First-principles data

rhombohedral Ga2Al2N3P(11-20) surface (R3m), slab thickness = 8.2 Å by HISS (remark: doubtful: it includes the strain energy of another functional's geometry) → E_surf 0.96 J/m^2
tetragonal Cr2Co(101) surface (I4/mmm), slab thickness = 9.4 Å by PBEsol → E_surf 3.57 J/m^2
cubic SrReF6(001) surface (Fm-3m), slab thickness = 13.0 Å by HSE06 → E_surf 0.29 J/m^2
tetragonal Ti3Fe4Ga(110) surface (P4/mmm), slab thickness = 4.1 Å by MACE-MPA-0 (machine-learned potential) → E_surf 1.95 J/m^2
monoclinic YIrO4(001) surface (P21/c), slab thickness = 7.2 Å by SCAN+rVV10 (remark: doubtful: it includes the strain energy of another functional's geometry) → E_surf 1.54 J/m^2
anticotunnite Mg2Si(010) surface, slab thickness = 6.3 Å by LDA (remark: doubtful: it includes the strain energy of another functional's geometry) → E_surf 1.07 J/m^2
trigonal Ga4NP2Sb(11-20) surface (P3m1), slab thickness = 3.8 Å by SOGGA (remark: doubtful: it includes the strain energy of another functional's geometry) → E_surf 0.28 J/m^2
orthorhombic ZrMoSi(001) surface (Pnma), slab thickness = 4.1 Å by PBEsol → E_surf 2.64 J/m^2
trigonal LaTiNi2Ge2(11-20) surface (P-3m1), slab thickness = 6.1 Å by r2SCAN → E_surf 1.72 J/m^2
tetragonal Mg6AuZn(100) surface (I4/mmm), slab thickness = 6.8 Å by r2SCAN → E_surf 0.81 J/m^2
tetragonal TaWMo(100) surface (I4mm), slab thickness = 12.7 Å by r2SCAN+SOC → E_surf 3.90 J/m^2
monoclinic Cu7Al3(100) surface (C2/m), slab thickness = 12.8 Å by r2SCAN+D4 → E_surf 2.02 J/m^2
orthorhombic Pd5Au(010) surface (Cmmm), slab thickness = 11.7 Å by EAM (force field) → E_surf 1.55 J/m^2
FePd3Cu (Cmcm), (100) surface, 7.8 Å film by PBEsol → E_surf 1.99 J/m^2
B2 PtAl (Pm-3m), (110) surface, 8.6 Å film by MEAM (force field) → E_surf 1.86 J/m^2
tetragonal Cu4Si(110) surface (I4/m), slab thickness = 4.0 Å by PET-OMat-S (machine-learned potential) → E_surf 1.66 J/m^2